Computed values

## RuPd2Ni3GeSi2 [Amm2, orthorhombic]
r2SCAN results
density ρ: 9.058 g/cm³
average nearest-neighbour interatomic distance: 2.348 angstrom
cell parameter a: 3.675 angstrom
unit cell dimension b: 10.06 angstrom
unit-cell parameter c: 6.136 angstrom
average nearest-neighbor distance around Pd (CN = 11): 2.690 angstrom

## BaNi2P3 (barium nickel phosphide) [P21/c, monoclinic]
PBEsol results
density ρ: 5.007 g/cm³
average nearest-neighbour interatomic distance: 2.334 angstrom
cell parameter a: 8.157 angstrom
unit cell dimension b: 5.411 angstrom
unit-cell parameter c: 11.08 angstrom
angle β between the conventional lattice vectors a and c: 109.3 degrees

## CdSn5S6 (cadmium tin sulfide) [C2/m, monoclinic]
r2SCAN results
density ρ: 5.135 g/cm³
average nearest-neighbour interatomic distance: 2.751 angstrom
cell parameter a: 7.110 angstrom
unit cell dimension b: 12.13 angstrom
unit-cell parameter c: 7.132 angstrom
angle β between the conventional lattice vectors a and c: 109.2 degrees

## K2CuAgHf2S6 [Amm2, orthorhombic]
HSE06 results
density ρ: 4.972 g/cm³
average nearest-neighbour interatomic distance: 2.541 angstrom
cell parameter a: 9.902 angstrom
unit cell dimension b: 3.758 angstrom
unit-cell parameter c: 14.34 angstrom
average nearest-neighbor distance around Cu (CN = 4): 2.312 angstrom

## V2Zn3HgGa2 intermetallic [Fmmm, orthorhombic]
r2SCAN results
density ρ: 8.991 g/cm³
average nearest-neighbour interatomic distance: 2.708 angstrom
cell parameter a: 7.626 angstrom
unit cell dimension b: 7.694 angstrom
unit-cell parameter c: 8.034 angstrom
average nearest-neighbor distance around Zn (CN = 12): 2.753 angstrom

## PdPt7Sn [Imm2]
r2SCAN results
density ρ: 18.69 g/cm³
average nearest-neighbour interatomic distance: 2.786 angstrom
cell parameter a: 4.003 angstrom
unit cell dimension b: 8.436 angstrom
unit-cell parameter c: 8.369 angstrom
average nearest-neighbor distance around Pd (CN = 12): 2.808 angstrom

## La2Ir2Pt4Zn intermetallic [C2/m, monoclinic]
r2SCAN results
density ρ: 14.82 g/cm³
average nearest-neighbour interatomic distance: 2.674 angstrom
cell parameter a: 9.750 angstrom
unit cell dimension b: 5.621 angstrom
unit-cell parameter c: 6.171 angstrom
angle β between the conventional lattice vectors a and c: 92.51 degrees

## SnSiS2Te2 [P21, monoclinic]
r²SCAN+D3(BJ) results
density ρ: 4.055 g/cm³
average nearest-neighbour interatomic distance: 2.314 angstrom
cell parameter a: 6.935 angstrom
unit cell dimension b: 8.002 angstrom
angle β between the conventional lattice vectors a and c: 112.1 degrees
average nearest-neighbor distance around Si (CN = 2): 2.133 angstrom

## Mg2ZnCd3Se4Te2 [Cm, monoclinic]
r2SCAN results
density ρ: 4.897 g/cm³
average nearest-neighbour interatomic distance: 2.590 angstrom
cell parameter a: 22.44 angstrom
unit cell dimension b: 4.344 angstrom
unit-cell parameter c: 7.111 angstrom
angle β between the conventional lattice vectors a and c: 90.28 degrees

## VFe2Pt6 intermetallic [Fmmm, orthorhombic]
r2SCAN results
remark: doubtful
density ρ: 17.03 g/cm³
average nearest-neighbour interatomic distance: 2.639 angstrom
cell parameter a: 3.880 angstrom
unit cell dimension b: 11.48 angstrom
unit-cell parameter c: 11.67 angstrom
average nearest-neighbor distance around Pt (CN = 12): 2.762 angstrom

## Ag2Al6As3PTe4 [Fmm2]
HSE06 results
density ρ: 4.518 g/cm³
average nearest-neighbour interatomic distance: 2.531 angstrom
cell parameter a: 8.231 angstrom
unit cell dimension b: 8.233 angstrom
unit-cell parameter c: 24.81 angstrom
average nearest-neighbor distance around As (CN = 4): 2.485 angstrom

## Mo3Sb (molybdenum antimonide) [Pm-3n, cubic]
r2SCAN results
density ρ: 10.29 g/cm³
average nearest-neighbour interatomic distance: 2.623 angstrom
cell parameter a: 5.095 angstrom
average nearest-neighbor distance around Sb (CN = 12): 2.848 angstrom

## La2Ir3Ni [R-3m]
r2SCAN results
density ρ: 13.78 g/cm³
average nearest-neighbour interatomic distance: 2.782 angstrom
cell parameter a: 5.484 angstrom
unit-cell parameter c: 12.67 angstrom
average nearest-neighbor distance around Ir (CN = 6): 2.708 angstrom

## Mg2SbAsTe4Br2 [Cm, monoclinic]
HSE06 results
density ρ: 4.807 g/cm³
average nearest-neighbour interatomic distance: 2.737 angstrom
cell parameter a: 14.34 angstrom
unit cell dimension b: 4.057 angstrom
unit-cell parameter c: 10.88 angstrom
angle β between the conventional lattice vectors a and c: 91.82 degrees

## Pt8Cu3Ag intermetallic [P-4m2, tetragonal]
PBEsol results
density ρ: 15.91 g/cm³
average nearest-neighbour interatomic distance: 2.664 angstrom
cell parameter a: 5.131 angstrom
unit-cell parameter c: 7.368 angstrom
average nearest-neighbor distance around Ag (CN = 16): 3.110 angstrom
average nearest-neighbor distance around Cu (CN = 16): 3.049 angstrom

## La8Te11S [C2, monoclinic]
HSE06 results
density ρ: 5.216 g/cm³
average nearest-neighbour interatomic distance: 3.128 angstrom
cell parameter a: 12.69 angstrom
unit cell dimension b: 9.324 angstrom
unit-cell parameter c: 15.09 angstrom
angle β between the conventional lattice vectors a and c: 114.7 degrees

## In4Ga4Al4P11N [Fmm2, orthorhombic]
r2SCAN results
density ρ: 3.964 g/cm³
average nearest-neighbour interatomic distance: 2.318 angstrom
cell parameter a: 7.785 angstrom
unit cell dimension b: 7.811 angstrom
unit-cell parameter c: 33.09 angstrom
average nearest-neighbor distance around N (CN = 4): 2.041 angstrom

## AgNiPd3Sn intermetallic [R3m, rhombohedral]
r2SCAN results
density ρ: 10.35 g/cm³
average nearest-neighbour interatomic distance: 2.609 angstrom
cell parameter a: 5.385 angstrom
unit-cell parameter c: 11.59 angstrom
average nearest-neighbor distance around Ni (CN = 6): 2.479 angstrom
average nearest-neighbor distance around Pd (CN = 6): 2.622 angstrom

## FePd2Mn3Ni9 [Imm2]
PBEsol results
density ρ: 9.275 g/cm³
average nearest-neighbour interatomic distance: 2.481 angstrom
cell parameter a: 3.473 angstrom
unit cell dimension b: 7.755 angstrom
unit-cell parameter c: 12.79 angstrom
average nearest-neighbor distance around Fe (CN = 12): 2.519 angstrom

## W3VSe5Te3 [Pm, monoclinic]
r²SCAN+D3(BJ) results
density ρ: 8.540 g/cm³
average nearest-neighbour interatomic distance: 2.556 angstrom
cell parameter a: 5.870 angstrom
unit cell dimension b: 3.391 angstrom
unit-cell parameter c: 13.48 angstrom
angle β between the conventional lattice vectors a and c: 90.39 degrees

## FeRuPd6Ni4 intermetallic [C2/m, monoclinic]
r2SCAN results
density ρ: 10.67 g/cm³
average nearest-neighbour interatomic distance: 2.617 angstrom
cell parameter a: 7.624 angstrom
unit cell dimension b: 7.391 angstrom
unit-cell parameter c: 6.001 angstrom
angle β between the conventional lattice vectors a and c: 108.5 degrees

## Ba2Sb2AsP3 [P1]
r2SCAN results
density ρ: 4.971 g/cm³
average nearest-neighbour interatomic distance: 2.589 angstrom
cell parameter a: 6.211 angstrom
unit cell dimension b: 6.428 angstrom
unit-cell parameter c: 6.441 angstrom
average nearest-neighbor distance around As (CN = 2): 2.494 angstrom

## Sc8AsP3Se4 [R-3m, rhombohedral]
r2SCAN results
density ρ: 4.412 g/cm³
average nearest-neighbour interatomic distance: 2.662 angstrom
cell parameter a: 7.617 angstrom
unit-cell parameter c: 18.95 angstrom
average nearest-neighbor distance around As (CN = 6): 2.663 angstrom
average nearest-neighbor distance around P (CN = 6): 2.617 angstrom

## ZrTi3Te12 (zirconium titanium telluride) [Cm, monoclinic]
r²SCAN+D3(BJ) results
density ρ: 6.616 g/cm³
average nearest-neighbour interatomic distance: 2.821 angstrom
cell parameter a: 11.74 angstrom
unit cell dimension b: 7.600 angstrom
unit-cell parameter c: 10.89 angstrom
angle β between the conventional lattice vectors a and c: 114.2 degrees